DFT results

| formula | symmetry | case | functional | remark | result | experimental value |
|---|---|---|---|---|---|---|
| ZrB | R-3m | - | DFT-PBEsol | - | calculated band gap 0.00 eV | ZrB (cubic, Fm-3m): band gap 0 eV (a metal, no gap) |
| LaGe2 | Cmmm | (111) surface | RPBE | - | adsorption energy of H by RPBE 0.02 eV; adsorption energy of OH by RPBE -0.90 eV; adsorption energy of H less that of OH by RPBE 0.92 eV | - |
| Sc4SbTe4 | C2/m | - | DFT-r2SCAN | - | surface energy of the lowest termination of the easiest face 0.34 J/m²; work function of the lowest termination of the easiest face 4.31 eV | - |
| InS | I4/mmm | - | HSEsol | - | calculated band gap 0.59 eV | InS (β, orthorhombic, Pnnm): band gap 2.07 eV (indirect) |
| Sc5Te2 | Cmcm | (151) surface | DFT-PBEsol | - | work function 3.43 eV | - |
| Cr3GeN | P-421m | neutral nitrogen vacancy (VN) | DFT-PBEsol | - | change of the net moment by a vacancy -1.73 μB | - |
| V5Ga2C3 | R-3m | - | DFT-PBEsol | - | density 6.49 g/cm³; energy above competing phases 0 meV/atom; states at Fermi level 0.50 per eV per atom | - |
| Ti8FeRh3 | P4/mmm | - | DFT-r2SCAN | - | calculated band gap 0.00 eV | - |
| BaHCl3 | P21/c | - | r²SCAN+rVV10 | - | net moment 0.00 μB per atom | - |
| Y3Cu2Al7 | R-3m | - | DFT-r2SCAN | - | energy of formation -0.54 eV per atom | - |
| Ta3Co5 | Cmcm | - | DFT-r2SCAN | - | density 13.06 g/cm³; energy above competing phases 47 meV/atom; cohesive energy 6.05 eV/atom; states at Fermi level 0.52 per eV per atom | - |
| BaY7Mo8F48 | R-3 | - | DFT-r2SCAN | the magnetic order is undecided | largest atomic moment 1.71 μB; magnetisation 0.11 T; size of the spin polarisation at Fermi level 100 %; lead of parallel spins over the best other order -1 meV per magnetic atom | - |
| MgCd2S3 | Cmc21 | - | DFT-r2SCAN | - | shear modulus 18 GPa; Young's modulus 49 GPa | - |
| Cs2PdAuBr6 | I4/mmm | - | r²SCAN+rVV10 | - | energy of formation -1.06 eV per atom | - |
| LuMoO4 | P-1 | treated as non-magnetic | DFT-r2SCAN | - | density 7.42 g/cm³; cohesive energy 6.38 eV/atom | - |
| NaCaLuF6 | Imm2 | - | HSEsol | - | calculated least direct gap 9.03 eV; density 5.09 g/cm³; energy above competing phases 15 meV/atom | - |
| SmCrO4Br | C2/m | - | r²SCAN+rVV10 | - | density 4.81 g/cm³; energy above competing phases -7 meV/atom | - |
| NaYIrO4 | Pnma | - | DFT-r2SCAN | - | volume 12.2 Å³ per atom | - |
| Li12Ag6In | R-3 | (10-11) surface | DFT-r2SCAN | - | surface energy 0.69 J/m² | - |
| Sr2Mg7 (01-18) surface | R-3m | - | DFT-r2SCAN | - | surface energy 0.70 J/m² | - |
| NaCaYCdF8 (1 1 2) surface | I-4m2 | - | DFT-r2SCAN | - | surface energy 0.47 J/m² | - |
| Sr2RhTaO6 | I4/m | - | r²SCANh | - | calculated least direct gap 2.61 eV; calculated band gap with spin-orbit coupling 2.56 eV; density 7.42 g/cm³; energy above competing phases -38 meV/atom | - |
| CaHf3N4 (0 2 1) surface | Cmmm | - | DFT-r2SCAN | - | work function 1.71 eV | - |
| HfCl4 | P2/c | - | DFT-r2SCAN | - | density 3.65 g/cm³; energy above competing phases -514 meV/atom; cohesive energy 4.42 eV/atom | density 3.9 g/cm³, cohesive energy 4.33 eV per atom (heats of formation) |
| NaTc12Br25 | P-1 | hydrogen interstitial (H(i)) | r²SCAN+rVV10, against HSE06's band edges | - | defect's deepest level, from the nearer band edge 0.33 eV; defect's donor level, below the conduction-band bottom 0.33 eV; defect's acceptor level, above the valence-band top 1.56 eV; formation energy of interstitial H⁺ at the valence-band top -0.06 eV | - |
| Ba4ZrN4 | P-1 | - | DFT-HSE06 | - | calculated least direct gap 1.81 eV; calculated band gap with spin-orbit coupling 1.81 eV; density 5.72 g/cm³; energy above competing phases 41 meV/atom | - |
| Mg8FeIn7F40 | C2 | - | DFT-r2SCAN | the magnetic order is undecided | largest atomic moment 3.97 μB; magnetisation 0.08 T; lead of parallel spins over the best other order 0.0 meV per magnetic atom | - |
| Bi2Sn2Te5 | P-3m1 | - | r²SCAN+rVV10 | - | energy of formation -0.28 eV per atom | - |
| BaSn3O4 | P-62c | - | DFT-HSE06 | - | calculated band gap 2.58 eV | - |
| WMn3Ni12 (1 1 1) surface | Im-3m | slab: large | learned potential, on a structure that it relaxed and DFT didn't | - | adsorption energy of Cl by a learned potential, on a structure that it relaxed and DFT didn't -1.77 eV | - |
| ordered Sr0.5Ca0.5F2 | P4/mmm | - | r²SCAN+rVV10 | - | energy of formation -4.28 eV per atom | - |
| SrNiIn4 | Pmma | - | DFT-r2SCAN | - | volume 23.9 Å³ per atom | - |